Computed values

## Sr6AsN (C2/m, No. 12)
HISS results
frequency of the lowest Γ-point optical mode (negative values denote imaginary frequencies): 54.29 cm^-1

## CrF6 (R-3, No. 148)
vdW-DF3-opt2 results
frequency of the lowest Γ-point optical mode (negative values denote imaginary frequencies): 87.24 cm^-1

## GaAl4As5 (I-4m2, No. 119)
GFN1-xTB (tight binding) results
frequency of the lowest Γ-point optical mode (negative values denote imaginary frequencies): 51.76 cm^-1

## Cs2KRbAu4Se4 (Imm2, No. 44), under uniaxial strain of -2% in the [100] direction
DFT-r2SCAN results
frequency of the lowest Γ-point optical mode (negative values denote imaginary frequencies): 11.30 cm^-1
average electronic part of the relative permittivity: 4.410
long-wavelength refractive index n_∞ averaged over polarisation directions: 2.100

## Ni5SiAs (P4/mmm, No. 123), under uniaxial strain of -0.5% in the [001] direction
PET-OMat-S (machine-learned potential) results
frequency of the lowest Γ-point optical mode (negative values denote imaginary frequencies): 138.4 cm^-1

## Ga5As4Sb (I-4m2, No. 119)
GFN1-xTB (tight binding) results
frequency of the lowest Γ-point optical mode (negative values denote imaginary frequencies): 31.88 cm^-1

## HfNi4Pt (F-43m, No. 216)
SevenNet-l3i5 (machine-learned potential) results
frequency of the lowest Γ-point optical mode (negative values denote imaginary frequencies): 87.26 cm^-1

## Cs2SeCl4Br2 (I4/mmm, No. 139)
WC results
frequency of the lowest Γ-point optical mode (negative values denote imaginary frequencies): 41.68 cm^-1

## Mn2B (I4/mcm, No. 140), at 8 GPa
DFT-PBEsol results
frequency of the lowest Γ-point optical mode (negative values denote imaginary frequencies): 253.4 cm^-1

## CsYRuH6 (F-43m)
DFT-PBEsol results
frequency of the lowest Γ-point optical mode (negative values denote imaginary frequencies): -104.3 cm^-1
average electronic part of the relative permittivity: 5.900
long-wavelength refractive index n_∞ averaged over polarisation directions: 2.429
optical birefringence (extraordinary minus ordinary): 0.000

## ZnPd5As (P4/mmm, No. 123)
AM05 results
frequency of the lowest Γ-point optical mode (negative values denote imaginary frequencies): 91.29 cm^-1

## CaZnBr2 (R-3m, No. 166)
DFT (LDA) results
remark: doubtful: it relaxed to a cell whose proportions differ from the given one's by over 8%
frequency of the lowest Γ-point optical mode (negative values denote imaginary frequencies): 23.70 cm^-1